Simulation summary

| Compound | Method | Closest atomic contact across the interface [Å] | Interfacial dipole energy [eV] |
|---|---|---|---|
| P6/mmm NbAu2(10-11) on top of P63mc AlN(10-10) | r²SCAN+rVV10 | 2.16 | 0.618 |
| I4/mcm CoSn2(101) on top of R-3 In6WO12(12-3-1) | r²SCAN+rVV10 | 1.90 | -0.264 |